gaseous Te(SH)2, name: bis(sulfanyl)tellurium | ωB97M-V//ωB97X-D3(BJ) | energy change on structural relaxation of the cation after vertical ionization: -0.46 eV
aqueous conversion of [Si(C2O4)2(OH)(H2O)]⁻ (octahedral, singlet, ligand bound by 4 carboxyl O) to [Si(C2O4)2(OH)]⁻ (trigonal bipyramidal, singlet, ligand bound by 4 carboxyl O), balanced by liquid water; ligand, in any protonation state: oxalate | ωB97M-V/SMD//B3LYP-D4 with no outer waters (remark: not checked against measurements) | standard Gibbs free energy change at 25 °C: -3.4 kJ mol⁻¹
a-InGaZnO₄ cooled at a rate of 3 × 10¹² K/s, O atom (bonded to 1 Ga and 2 Zn; 3.02 Å from the defect) at an O vacancy holding one H (charge +1; as H on metal; the missing O was bonded to 3 Ga; nearest metals Ga at 1.6 Å, Ga at 2.1 Å, Ga at 2.7 Å, Ga at 2.8 Å and In at 3.3 Å) | LAK on r2SCAN geometries (remark: such values missed their lab check; a learned potential made the glass; includes a lasting rearrangement of the glass) | C_Q(¹⁷O): 2.98 MHz
water-solvated [TiO(H₃SiO₄)₂(H₂O)₃] complex, distorted octahedral, singlet, ligand bound by 2 O, protonated at O ×6; ligand, in any protonation state: silicate | B3LYP-D4/C-PCM with no outer waters | d_min(Ti–O_ligand): 1.905 Å | longest bond length from Ti to the ligand's O: 1.910 Å | Ti–oxo bond length: 1.651 Å | shortest Ti–OH2 bond length: 2.167 Å | length of the longest titanium–water bond: 2.650 Å